Q: What does PBEsol ΔSCF on r2SCAN geometries give for Mg_Sc in cubic Sc2O3 in Ia-3 (charge -1, on the Sc site with 6 O at 2.12 Å, atom: Sc with 6 O at 2.08 to 2.17 Å, 3.2 Å from the defect) (remark: such values missed their lab check, which had only other elements)?
A: The Sc 2p BE shift referenced to the same crystallographic site in the pristine host is -0.31 eV and the ΔEB(Sc 2p) relative to the perfect-crystal Sc site average is -0.33 eV.

Q: What does PBEsol ΔSCF on r2SCAN geometries give for Sc on Si's site in diamond cubic Si in Fd-3m (charge +1, atom: Sc with 9 Si at 2.57 to 3.18 Å, part of the defect) (remark: such values missed their lab check, which had only other elements; one k-point can split like atoms by about 0.3 eV; less sure, as charge may have moved towards the hole)?
A: The Sc 2p BE shift referenced to the scandium-on-silicon defect with charge -1 is 0.76 eV.